First-principles data

1. Mo (110), bare, reaction ZnEt2 → ZnEt* + Et* (ZnEt2 = diethylzinc) at a full inhibitor layer of (dimethylamino)trimethylsilane (bound by SiMe3(NMe2) → SiC5H14N* + ½ H2; 2.0 per nm²), 1.54 nm² cell, gas at 10 Pa: transition-state theory on rev-vdW-DF2//r²SCAN+rVV10 (remark: not checked against measurements; a lower path may exist; from a constrained structure, not a true saddle; the inhibitors move aside, over an unknown barrier; the top may be a constrained point on the way into the layer; with estimated vibrations) log10[k(250 °C)/s⁻¹] for the adsorbed precursor state reacting 3.4
2. Ge in place of one Si atom 4.6 Å below the Si/Ti-terminated C54-TiSi2(131) surface, axes a < b < c: RPBE on rescaled rev-vdW-DF2 geometries (remark: the same calculation in rev-vdW-DF2 missed its lab check on pure metals) Ge_Si defect formation energy with chemical potentials from solid Ge and solid Si 0.33 eV
3. Sc + Kr system (two neutral atoms in free space), lowest electronic state found, classical scattering by the repulsive part of the potential, by centre-of-mass energy: scalar-relativistic CCSD(T) (remark: not checked against measurements) MTCS at 100 eV 4.38 Å², MTCS at 300 eV 2.53 Å², MTCS at 1000 eV 1.23 Å²
4. RhSi [Pnma], (011) facet, outer planes as cut: Rh2/Rh2/Si2/Si2 at depths of 0.0/0.3/1.0/2.1 Å, axes: 5.6 × 3.1 × 6.4 Å: r²SCAN+rVV10//rev-vdW-DF2 (remark: not checked against measurements) specific surface energy (at mid-range chemical potentials) 3.10 J/m²
5. NiSi [Pnma], vacancy-assisted Pd migration, on Si's site, paired with a vacancy of Si, axes b < a < c, rich limits set by the pure elements or spontaneous vacancies, ignoring other compounds: PBEsol on r²SCAN geometries (remark: the same calculation in r2SCAN missed its lab check; may not be converged with the cell's size; an upper bound; diffusion in real samples may be far faster) activation energy of diffusion with equilibrium vacancies, Ni-rich 2.17 eV, activation energy of diffusion with equilibrium vacancies, Si-rich 3.35 eV
6. the aqueous equilibrium [In(NH3)2(H2O)4]³⁺ + NH3 ⇌ [In(NH3)3(H2O)3]³⁺ + H2O: ωB97M-V/SMD//B3LYP-D4 with no outer waters (remark: this method missed its lab check; the method's mean absolute error on like measurements is 8.1 log units) log stability constant (log₁₀ K) at 25 °C 7.0, Δ_rG° at 25 °C -39.9 kJ mol⁻¹
7. Pd5Sr [P6/mmm], (10-11) top surface, current in that plane and perpendicular to [-12-10], single crystal with fully diffuse surfaces: r²SCAN + a Boltzmann size-effect model (remark: not checked against measurements; its bulk resistivity comes from a calculation that missed its lab check) resistivity of a 5 nm wide square wire at 295 K 44.0 μΩ cm, resistivity of a 10 nm wide square wire at 295 K 31.7 μΩ cm, resistivity of a 20 nm wide square wire at 295 K 25.6 μΩ cm
8. Y in place of Hf paired with a vacancy of O at the 180° domain wall on (010) in polar orthorhombic (Pca21) Hf0.5Zr0.5O2, with the tetragonal pattern reversed and the polar layers in register, which is locally Pbca, cations ordered in planes that alternate along c, charge +1, defect at (0, 0, 0) and (-0.25, -0.25, 0.25) of the non-polar parent's cell, 3-fold O site, one defect per 53 Å² of wall: r²SCAN on r²SCAN+rVV10 geometries (remark: not checked against measurements; uncorrected for its images' field, which can attract the wall; the defect changes its form as the wall passes) abs(E_domain 1 − E_domain 2) of the defect 0.000 eV
9. single Au atom adsorbed on clean AlN(10-10), unreacted with the surface: GGA-PBEsol (remark: the same calculation in r2SCAN+rVV10 missed its lab check) adatom binding energy E_b, free-atom reference (positive = bound) 2.30 eV
10. monoclinic (P21/c) ZrO2 with Co on 6.25% of the cation sites and compensating vacancies on 3.12% of the O sites, stress-free, one quasi-random Zr30Co2O62 cell: r²SCAN+rVV10 average Bader charge per Co atom 1.36 e, average Bader charge per Zr atom 2.68 e, average Bader charge per O atom -1.34 e
11. freestanding rutile-type TiO2 (P42/mnm) nanosheet with (001) faces and a thickness of 10 cation layers, 2×2 cell, with 2 NH3 taken up on each face per 84 Å² cell: r²SCAN+rVV10 (remark: not checked against measurements) vertical distance from cation layer 1 to cation layer 2, counted from the surface and averaged over the upper and lower faces 1.003 angstrom, vertical distance from cation layer 2 to cation layer 3, counted from the surface and averaged over the upper and lower faces 1.877 angstrom, vertical distance from cation layer 3 to cation layer 4, counted from the surface and averaged over the upper and lower faces 1.192 angstrom, vertical distance from cation layer 4 to cation layer 5, counted from the surface and averaged over the upper and lower faces 1.747 angstrom, vertical distance from cation layer 5 to cation layer 6, counted from the surface and averaged over the upper and lower faces 1.237 angstrom
12. anatase-type TiO2 with Ti-site co-doping by 2 Sc and 1 W per 16 formula units, lowest arrangement found, stress-free, space group C2, the ideal anatase cell's axes a ≤ b: GGA-PBEsol (remark: not checked against measurements; functionals give different space groups; includes local shifts around the defects) average polar displacement of Ti along a 0.003 angstrom, b component of the average Ti polar displacement 0.003 angstrom, avg. Ti polar shift ∥ c 0.000 angstrom, P_ionic from formal oxidation states 0.7 μC/cm²
13. gas-phase ion-pair formation e⁻ + Al(iPr)Cl → AlCl⁻ + iPr⁺ + e⁻: B2GP-PLYP-D3(BJ)//ωB97X-D3(BJ) (remark: not checked against measurements) thermodynamic threshold energy at 0 K 8.30 eV
14. P-substituted 2H-MoSe2 (P63/mmc, 1.56% of Se replaced, N_P = 5.0×10²⁰ cm⁻³), bulk layered crystal, periodic array of neutral dopants, at the undoped r2SCAN+rVV10 lattice, no spin-orbit coupling: r²SCAN on r²SCAN+rVV10 geometries (remark: not checked against measurements) no. of itinerant holes per dopant atom 1
15. OH-terminated amorphous SiO2 (4.1 OH nm⁻²), etch step (*O)SiF3 + H2(g) → *OH + SiHF3(g) (H2 breaking the last Si-O back bond; once the site has reacted with 2 HF), at the Si that starts bonded to F at 1.56, F at 1.57, F at 1.57 and O at 1.60 Å, whose 1.60 Å bond breaks, 1.45 nm² cell: r²SCAN+rVV10 (remark: one patch of a glass that a learned potential made; one site of one small amorphous model; the surface is metastable, as it has a lower form) computed HOMO–LUMO gap of the thin slab before the step, including surface states 6.43 eV, computed HOMO–LUMO gap of the thin slab at the transition state, including surface states 6.41 eV, computed thin-slab band gap including surface states after the reaction step and removal of any gaseous product 6.39 eV
16. one In atom inserted into an a-C:H network containing 36% hydrogen, charge +1, mean over cells: PBEsol on r²SCAN geometries (remark: not checked against measurements; the glass is a bond-switching model) overall barrier to travel 10 Å from the most stable position 1.48 eV